Calculated properties

r²SCAN predicts that Li7Si2 (R-3m) has a formation energy of -0.19 eV/atom.
r2SCAN+rVV10 predicts that AgHgSBr (Pmma) has a formation energy of -0.36 eV/atom.